DFT results

Q: What does r²SCAN give for barium beryllium oxide (Ba3BeO4) (#167)?
A: The ΔHf is -2.86 eV atom⁻¹.

Task: estimate the r2SCAN+U result for LiMnP3O9 (#19) (remark: the magnetic order is undecided).
Answer: max. atomic moment 4.28 μ_B, magnetic polarization J 0.00 T and ferromagnetic stabilization energy relative to the lowest competing magnetic order 0.0 meV per magnetic atom

Q: What does r²SCAN give for the Ni-Cu-Al compound NiCu5Al4 (#166)?
A: The K0 is 151 GPa.

Q: What does r²SCAN give for the (11-21) face of Y-Ni-Cu compound YNi3Cu2 (#191) (treated as non-magnetic)?
A: The surface energy is 1.85 J/m^2.

Q: What does r2SCAN+rVV10 give for Cs2Mo3Re3Sb3Se3 (#174)?
A: The K0 is 33 GPa.

Q: What does r2SCAN+U give for Tl2CoTeO7 (#74)?
A: The K0 is 152 GPa.

Task: estimate the r²SCAN result for scandium vanadium oxide (ScV7O19) (#186).
Answer: atomic volume 18.7 Å³ per atom

Task: estimate the r²SCAN result for the Ti-Ta-Pt compound TiTaPt2 (#123) (treated as non-magnetic).
Answer: calculated density 16.40 g/cm3, atomization energy per atom 6.80 eV atom⁻¹ and Fermi-level density of states 0.758 per eV per atom